Simulation summary

1. black orthorhombic CsI₃Pb, cell and ions relaxed in r2SCAN+rVV10: G0W0@HSE06 calculated smallest direct gap 3.10 eV
2. LiNO₃ (R3̄c, no. 167): HSE calculated smallest direct gap 5.67 eV
3. B₃KO₉Zn₄ (P2/c, no. 13), geometry optimized with r2SCAN: evGW0 calculated smallest direct gap 6.40 eV
4. ZrSiO4 (I41/amd): vdW-DF3-opt2 calculated smallest direct gap 4.93 eV